Computed values

With MACE-MPA-0 (machine-learned potential), we obtain for Rh4Fe (I4/m) (remark: not the ground state) a B0 of 248 GPa. With DFT-HSE06, we obtain for Ga2Al2N3Sb (Cm) an average volume per atom of 15.3 Å³/atom. Calculations on BeSe (P-3m1) with HSE06+D3(BJ) yield a computed band gap Eg of 3.80 eV. In experiments on BeSe (adamantine, F-43m), the band gap is 4.3 eV (300 K). With vdW-DF3-opt2, we obtain for Ti3Zn2Si (P4/mmm) an average volume per atom of 14.7 Å³/atom. With DFT-HSE06, we obtain for WMoVC3 (P-6) a near-Fermi-level density of states (DOS, window half-width ≈ 0.2 eV) of 0.352 states/eV per atom. Calculations on TaMo2SiC4 (P3m1) with optB86b-vdW yield an average volume per atom of 12.3 Å³/atom. With mTASK, we obtain for Mg2Zn2Se3Te (R3m) a direction-averaged hole mass mh (harmonic mean) of 0.371 m0. With DFT-r2SCAN, we obtain for CaMg2P2O8 (P-3) (remark: without LO-TO splitting) a highest phonon wavenumber at q = 0 (without LO–TO splitting) of 1190 cm⁻¹. Calculations on AlRu2B2 (P4/mbm) with DFT-r2SCAN yield a near-Fermi-level density of states (DOS, window half-width ≈ 0.2 eV) of 0.395 states/eV per atom. With DFT-HSE06, we obtain for Fr3CsBr4F4 (Amm2) an enthalpy of formation of -1.83 eV per atom. With DFT-PBEsol, we obtain for Hg4Se3Te (Amm2) a Voigt–Reuss–Hill shear modulus of 13.74 GPa, a Young's modulus (Voigt–Reuss–Hill average) of 37.67 GPa, a highest zone-center phonon frequency of the computed cell of 167.8 cm⁻¹, a Poisson's ratio (Voigt–Reuss–Hill average) of 0.371, a vL (polycrystal) of 2.888 km/s and a vt (polycrystal) of 1.310 km/s. With MACE-MPA-0 (machine-learned potential), we obtain for Pb2AlTaO6 (Pmm2) an enthalpy of formation of -2.35 eV per atom.